HSE06 gives the point defect Au_Ga in wurtzite GaN in P63mc (charge 0, spin 1, about Cs symmetry, nucleus: Ga with 4 N at 1.93 to 1.95 Å, 3.34 Å from the atom with the most spin) (remark: the ground state is unsure; the isotropic part lacks core polarization) a principal ⁶⁹Ga hyperfine value (smallest in size) of -20.7 MHz, a principal ⁶⁹Ga hyperfine value (middle in size) of -22.6 MHz and a principal ⁶⁹Ga hyperfine value (largest in size) of -24.0 MHz. HSE06 predicts that the Ti_Ga–Al_Ga complex in monoclinic Ga2O3 (charge 0, spin 1/2, on the Ga site with 6 O at a mean 2.00 Å and the Ga site with 6 O at a mean 2.00 Å, about C1 symmetry, nucleus: Ga with 6 O at 1.93 to 2.08 Å, 3.08 Å from the atom with the most spin) (remark: rough, as it's sensitive to the k-mesh; the isotropic part lacks core polarization) has a principal ⁶⁹Ga hyperfine value (smallest in size) of 123 MHz, a principal ⁶⁹Ga hyperfine value (middle in size) of 123 MHz and a principal ⁶⁹Ga hyperfine value (largest in size) of 127 MHz.